DFT results

- PtSSe, sheet, both in-plane lattice constants changed by +2.4%: DFT-LDA (remark: doubtful) ionization potential 6.2 eV
- rutile stannic oxide: HSE06@PBE computed smallest direct gap 2.724 eV [expt.: band gap = 3.47 eV (298 K)]
- 2H-WSe2 (P63/mmc), +1.6% uniaxial strain along [1-100]: vdW-DF-cx lowest optical phonon at the zone centre (negative if imaginary) 23.42 cm⁻¹
- FeB-type HfSi (Pnma), +2.4% biaxial strain in the (100) plane, other dimensions held: GGA-PBEsol (remark: doubtful) energy relative to the unstrained cell 21.22 meV/atom